Calculated properties

MgO, Mg vacancy (V_{Mg}), charge +2, spin 2, about D4h symmetry, nucleus: Mg with 6 O at 2.06 to 2.13 Å, 2.13 Å from the atom with the most spin, mean of 4 alike by r²SCAN on HSE06 geometries (remark: HSE06, which gave the structure, may spread the hole too far) → quadrupole coupling eQVzz/h of ²⁵Mg -1.99 MHz, net spin on the atom (in its Voronoi cell) -0.009 electrons